First-principles data

Mg6SeS5 (No. 12), magnesium vacancy (V_{Mg}), site 8j at 0.24 0.33 0.75 / r2SCAN with HSE06 band edges / no. of unpaired e⁻ (charge +2): 0.00 / no. of unpaired e⁻ (charge -1): 1 / no. of unpaired e⁻ (charge -2): 0.00